[r2SCAN shifted to the HSE06 gap] Li2Al(CO3)(PO4) in P21/m: refractive index at 589 nm (along b) = 1.52, refractive index at 589 nm (nearly perpendicular to the bc plane) = 1.59, refractive index at 589 nm (at 5° from c) = 1.61
[r2SCAN+U] La4Cu2ZnMoO12 in C2/m: electrons per atom (filled shells, La 5d) = 1.1, band centre from the valence band top (filled shells, La 5d) = -2.67 eV, electrons per atom (filled shells, La 4f) = 0.2, band centre from the valence band top (filled shells, La 4f) = -1.47 eV, electrons per atom (filled shells, Cu 3d) = 9.2, band centre from the valence band top (filled shells, Cu 3d) = -3.21 eV
[r2SCAN meta-GGA] Ba4PdPt3 in Pmm2: absorption of a small sphere in water (400 to 700 nm) = 14 μm²/μm³, absorption of a small sphere in water (700 to 1350 nm) = 5.1 μm²/μm³
[HSE06 hybrid DFT] C2H6Br3InSe in Pnma: calculated band gap = 4.27 eV
[r2SCAN meta-GGA] Sc2Sb in P4/nmm: absorption of a small sphere in water (400 to 700 nm) = 14 μm²/μm³, absorption of a small sphere in water (700 to 1350 nm) = 7.3 μm²/μm³
[r2SCAN+rVV10] Tl3AsS3 in R3m: bulk over shear modulus = 2.66, longitudinal sound speed = 2.35 km/s, transverse sound speed = 1.18 km/s, mean sound speed = 1.32 km/s, Debye temperature = 132 K, minimum lattice thermal conductivity = 0.29 W/(m K)
[r2SCAN meta-GGA] CaNiPdAl5 in Imm2: shear modulus = 50.2 GPa, Young's modulus = 127 GPa, Poisson ratio = 0.26, density = 4.05 g/cm³, hydrostatic bulk modulus = 88.0 GPa, universal anisotropy index = 0.17
[r2SCAN shifted to the HSE06 gap] Ba2NbO(PO4)2F in P21: onset of direct absorption at 1 per μm = 4.87 eV, calculated onset above band gap = 0.04 eV, onset of direct absorption at 10 per μm = 5.19 eV, direct absorption at 589 nm = 0.00 per μm, efficiency of an ideal solar cell 0.5 μm thick by direct absorption = 0.0 %
[r2SCAN+U+rVV10] C3H3MnNaO6 in P213: quadrupole coupling size (Mn) = 7.30 MHz, highest NQR line (Mn) = 2.19 MHz, field gradient Vzz (H) = 2.50 ×10²¹ V/m², field gradient's asymmetry (H) = 0.04, quadrupole coupling size (H) = 0.173 MHz, highest NQR line (H) = 0.131 MHz
[r2SCAN+U+rVV10] CsTiI2Cl in Cmcm: nearest neighbours (Ti–Cl) = 2.52 Å, nearest neighbours (Ti–I) = 2.94 Å, nearest neighbours (Cs–I) = 3.85 Å
[r2SCAN meta-GGA] GdPtAl in Pnma: elastic constant (C44) = 65.1 GPa, elastic constant (C55) = 24.3 GPa, elastic constant (C66) = 35.7 GPa
[r2SCAN meta-GGA] PtCu2Au3 in C2/m: states at Fermi level with spin-orbit coupling = 0.31 per eV per atom